Relaxed structures from a DFT study of La on Ca's site next to interstitial H in CaF2 (Fm-3m)

They can include metastable forms and reference structures, such as a clean host or a free molecule. Learned potentials proposed many of the starting structures, and made any amorphous part.

A periodic cell (Ca39F80HLa), relaxed in HSE06:
121
Lattice="-5.4676 8.2014 8.2014 -8.2014 8.2014 -5.4676 -8.2014 -5.4676 8.2014" pbc="T T T"
F -6.835 4.101 -1.362
F -4.102 4.105 -1.368
F -9.57 9.571 -1.379
F -9.569 6.835 -1.343
F -6.833 6.837 -1.347
Ca -8.197 2.737 -0.001
Ca -2.755 2.758 0
Ca -10.913 5.474 0
Ca -5.48 5.473 -0.002
Ca -8.198 8.19 -0.002
Ca -10.924 10.928 -0.007
F -12.249 12.244 1.315
F -6.827 1.369 1.367
F -4.099 1.377 1.374
F -1.374 1.365 1.369
F -12.3 4.109 1.361
F -9.568 4.101 1.369
F -6.837 4.103 1.366
F -4.107 4.105 1.361
F -12.304 6.834 1.368
F -9.57 6.838 1.375
F -6.837 6.835 1.366
F -12.309 9.561 1.369
F -9.567 9.568 1.354
Ca -8.198 0.007 2.727
Ca -10.936 2.727 2.732
Ca -5.482 2.747 2.736
Ca -13.644 5.486 2.736
Ca -8.2 5.467 2.735
Ca -10.956 8.212 2.719
Ca -13.668 10.995 2.732
H -13.672 13.925 2.731
La -13.67 16.227 2.732
Ca -2.806 0.02 2.8
F -6.838 -1.361 4.098
F -4.119 -1.361 4.12
F -12.278 1.368 4.102
F -9.566 1.36 4.093
F -6.84 1.365 4.098
F -4.125 1.382 4.12
F -15.029 4.096 4.108
F -12.303 4.108 4.111
F -9.574 4.101 4.102
F -6.837 4.1 4.094
F -4.105 4.102 4.09
F -15.036 6.819 4.102
F -12.304 6.834 4.101
F -9.588 6.839 4.088
F -6.838 6.835 4.077
F -15.036 9.549 4.097
F -12.31 9.56 4.101
F -9.588 9.583 4.074
F -15.082 12.239 4.149
F -12.25 12.245 4.149
F -14.9 1.426 4.234
F -15.173 15.094 4.236
Ca -8.267 8.222 5.394
Ca -13.668 13.628 5.417
Ca -10.939 -0.001 5.457
Ca -5.485 0.008 5.486
Ca -8.219 2.715 5.454
Ca -13.599 2.756 5.537
Ca -5.469 5.426 5.517
Ca -16.401 5.491 5.489
Ca -10.926 5.474 5.479
Ca -13.667 8.208 5.464
Ca -16.397 10.913 5.469
Ca -10.933 10.927 5.479
F -6.972 6.893 6.697
F -6.825 -4.105 6.828
F -9.569 -1.379 6.83
F -6.837 -1.385 6.836
F -6.84 1.349 6.839
F -12.286 1.37 6.847
F -9.57 1.355 6.833
F -6.884 4.035 6.78
F -15.028 4.111 6.835
F -9.569 4.095 6.837
F -17.77 6.839 6.834
F -15.041 6.839 6.838
F -12.316 6.837 6.834
F -9.594 6.834 6.834
F -17.76 9.564 6.824
F -15.031 9.566 6.838
F -12.296 9.566 6.838
F -9.56 9.571 6.831
F -17.744 12.319 6.812
F -15.024 12.299 6.84
F -12.281 4.117 6.863
Ca -19.068 10.96 8.134
Ca -8.198 -0.001 8.202
Ca -10.919 2.734 8.216
Ca -8.147 5.423 8.198
Ca -13.669 5.476 8.213
Ca -16.4 8.206 8.213
Ca -10.934 8.192 8.202
F -20.366 9.627 9.432
F -9.572 -1.378 9.569
F -12.303 1.368 9.559
F -9.57 1.356 9.57
F -15.036 4.103 9.567
F -12.303 4.102 9.577
F -9.569 4.096 9.564
F -17.762 6.837 9.568
F -15.035 6.839 9.568
F -12.312 6.837 9.569
F -9.595 6.835 9.569
F -17.741 9.571 9.567
F -15.021 9.571 9.567
Ca -10.951 0 10.935
Ca -13.671 2.724 10.936
Ca -16.406 5.478 10.921
Ca -10.933 5.474 10.92
Ca -19.185 8.163 10.935
F -12.302 1.369 12.276
F -15.043 4.11 12.299
F -12.294 4.111 12.304
F -17.76 6.835 12.298
F -15.032 6.837 12.296
Ca -13.669 5.489 13.642
F -15.04 4.098 15.025

A periodic cell (Ca39F80HLa), relaxed in DD-r2SCAN (45.6% exact exchange):
121
Lattice="-5.4035 8.1053 8.1053 -8.1053 8.1053 -5.4035 -8.1053 -5.4035 8.1053" pbc="T T T"
F -4.053 4.055 -1.35
F -9.456 9.456 -1.361
F -6.754 4.051 -1.344
F -9.456 6.754 -1.328
F -6.752 6.756 -1.331
Ca -8.101 2.703 0
Ca -2.723 2.723 0.001
Ca -10.786 5.408 0
Ca -5.414 5.407 -0.001
Ca -8.101 8.095 0
Ca -10.795 10.798 -0.007
F -12.154 4.06 1.346
F -4.059 4.055 1.346
F -9.453 9.454 1.339
F -12.104 12.099 1.299
F -6.747 1.351 1.351
F -4.053 1.36 1.358
F -1.363 1.35 1.36
F -9.456 4.051 1.354
F -6.757 4.054 1.351
F -12.159 6.753 1.352
F -9.457 6.757 1.359
F -6.756 6.754 1.351
F -12.164 9.449 1.353
Ca -8.102 0.005 2.696
Ca -10.807 2.695 2.701
Ca -5.417 2.713 2.704
Ca -13.482 5.421 2.705
Ca -8.103 5.401 2.703
Ca -10.826 8.115 2.688
Ca -13.508 10.868 2.7
H -13.51 13.745 2.701
La -13.509 16.035 2.702
Ca -2.773 0.019 2.769
F -9.455 1.341 4.045
F -6.76 1.347 4.05
F -6.757 4.05 4.046
F -4.055 4.051 4.042
F -9.476 6.756 4.037
F -6.757 6.754 4.031
F -14.858 9.437 4.049
F -9.476 9.471 4.026
F -6.756 -1.346 4.05
F -4.072 -1.349 4.075
F -12.134 1.352 4.055
F -4.078 1.365 4.074
F -14.847 4.05 4.066
F -12.157 4.059 4.063
F -9.461 4.052 4.054
F -14.859 6.738 4.055
F -12.158 6.754 4.054
F -12.164 9.448 4.053
F -14.906 12.093 4.102
F -12.105 12.099 4.103
F -14.718 1.4 4.192
F -15.001 14.907 4.193
Ca -8.171 8.124 5.331
Ca -10.809 -0.003 5.395
Ca -5.42 0.007 5.422
Ca -8.122 2.681 5.391
Ca -16.207 5.425 5.427
Ca -10.797 5.408 5.414
Ca -5.404 5.361 5.449
Ca -13.506 8.111 5.401
Ca -16.204 10.784 5.406
Ca -10.804 10.797 5.416
Ca -13.507 13.467 5.357
Ca -13.437 2.723 5.475
F -6.894 6.802 6.614
F -6.74 -4.056 6.743
F -6.804 3.986 6.7
F -17.549 9.447 6.744
F -17.534 12.174 6.732
F -9.456 -1.364 6.751
F -6.757 -1.37 6.757
F -12.139 1.35 6.77
F -9.458 1.337 6.755
F -6.76 1.334 6.76
F -9.458 4.045 6.757
F -14.851 4.062 6.757
F -12.135 4.068 6.785
F -17.56 6.757 6.755
F -14.862 6.757 6.759
F -12.169 6.755 6.754
F -9.478 6.753 6.755
F -14.854 9.451 6.76
F -12.152 9.452 6.759
F -9.447 9.456 6.753
F -14.849 12.153 6.762
Ca -18.843 10.83 8.038
Ca -8.101 -0.002 8.107
Ca -10.79 2.699 8.121
Ca -13.507 5.41 8.117
Ca -8.054 5.359 8.103
Ca -16.207 8.108 8.117
Ca -10.806 8.096 8.106
F -20.122 9.504 9.316
F -12.158 1.35 9.45
F -9.459 -1.363 9.457
F -9.456 1.337 9.459
F -9.457 4.046 9.454
F -14.859 4.054 9.455
F -12.158 4.052 9.465
F -17.552 6.755 9.456
F -14.857 6.757 9.457
F -12.165 6.756 9.457
F -9.479 6.754 9.457
F -17.535 9.458 9.456
F -14.847 9.458 9.455
Ca -10.82 -0.003 10.808
Ca -13.509 2.692 10.807
Ca -16.212 5.412 10.794
Ca -10.803 5.408 10.793
Ca -18.957 8.066 10.808
F -12.157 1.352 12.135
F -14.865 4.06 12.154
F -12.149 4.061 12.158
F -17.551 6.752 12.156
F -14.855 6.755 12.152
Ca -13.508 5.423 13.482
F -14.869 4.051 14.844

A periodic cell (Ca39F80HLa), relaxed in r2SCAN:
121
Lattice="-5.4383 8.1575 8.1575 -8.1575 8.1575 -5.4383 -8.1575 -5.4383 8.1575" pbc="T T T"
F -6.797 4.077 -1.354
F -4.079 4.082 -1.359
F -9.517 9.517 -1.369
F -9.516 6.797 -1.336
F -6.796 6.799 -1.339
Ca -8.153 2.72 0
Ca -2.741 2.741 0.001
Ca -10.854 5.443 0
Ca -5.449 5.442 -0.001
Ca -8.153 8.146 0
Ca -10.864 10.868 -0.006
F -9.515 9.515 1.348
F -12.183 12.177 1.309
F -6.791 1.36 1.36
F -4.08 1.368 1.367
F -1.374 1.359 1.371
F -12.232 4.086 1.354
F -9.516 4.077 1.362
F -6.8 4.08 1.359
F -4.085 4.081 1.355
F -12.238 6.796 1.361
F -9.518 6.801 1.368
F -6.799 6.797 1.36
F -12.243 9.51 1.362
Ca -8.154 0.005 2.713
Ca -10.876 2.712 2.719
Ca -5.452 2.73 2.722
Ca -8.155 5.436 2.721
Ca -13.569 5.455 2.722
Ca -10.896 8.167 2.705
Ca -13.595 10.935 2.718
H -13.598 13.844 2.718
La -13.596 16.136 2.719
Ca -2.792 0.019 2.787
F -6.8 -1.355 4.076
F -4.098 -1.357 4.1
F -9.515 1.35 4.071
F -12.212 1.36 4.08
F -6.803 1.356 4.076
F -4.105 1.374 4.101
F -14.94 4.076 4.094
F -12.234 4.085 4.089
F -9.521 4.078 4.08
F -6.8 4.077 4.073
F -4.081 4.078 4.069
F -14.955 6.781 4.081
F -12.236 6.797 4.08
F -9.537 6.8 4.064
F -6.8 6.797 4.056
F -14.954 9.498 4.075
F -12.243 9.508 4.079
F -9.538 9.532 4.051
F -15 12.171 4.127
F -12.184 12.177 4.127
F -14.812 1.404 4.219
F -15.098 14.998 4.221
Ca -10.879 -0.003 5.429
Ca -8.174 2.699 5.426
Ca -10.866 5.444 5.449
Ca -13.593 8.162 5.435
Ca -8.224 8.177 5.365
Ca -16.308 10.853 5.44
Ca -13.594 13.554 5.391
Ca -5.456 0.006 5.458
Ca -13.524 2.741 5.51
Ca -5.439 5.395 5.485
Ca -16.312 5.46 5.461
Ca -10.874 10.866 5.451
F -6.846 4.011 6.745
F -6.94 6.841 6.656
F -6.781 -4.081 6.784
F -9.517 -1.373 6.795
F -6.8 -1.378 6.801
F -9.518 1.347 6.798
F -6.803 1.342 6.804
F -12.218 1.359 6.813
F -14.946 4.088 6.801
F -12.212 4.095 6.828
F -9.517 4.071 6.801
F -17.673 6.801 6.799
F -14.959 6.801 6.803
F -12.248 6.799 6.798
F -9.54 6.796 6.799
F -17.663 9.509 6.788
F -14.95 9.512 6.803
F -12.23 9.513 6.802
F -9.509 9.517 6.797
F -14.944 12.231 6.804
F -17.646 12.253 6.774
Ca -18.964 10.901 8.089
Ca -8.154 -0.003 8.159
Ca -10.859 2.717 8.173
Ca -13.594 5.445 8.169
Ca -8.105 5.393 8.155
Ca -10.875 8.147 8.158
Ca -16.311 8.16 8.169
F -20.25 9.561 9.375
F -9.52 -1.372 9.518
F -9.517 1.346 9.52
F -12.236 1.359 9.51
F -14.955 4.08 9.516
F -12.236 4.078 9.526
F -9.517 4.073 9.514
F -17.667 6.799 9.518
F -14.953 6.801 9.518
F -12.244 6.8 9.518
F -9.541 6.797 9.518
F -17.647 9.519 9.517
F -14.941 9.519 9.516
Ca -10.891 -0.003 10.877
Ca -13.596 2.709 10.877
Ca -16.317 5.447 10.863
Ca -10.873 5.444 10.862
Ca -19.079 8.118 10.878
F -12.236 1.361 12.212
F -14.961 4.086 12.232
F -12.228 4.087 12.236
F -17.665 6.796 12.234
F -14.951 6.799 12.23
Ca -13.595 5.457 13.569
F -14.966 4.078 14.938
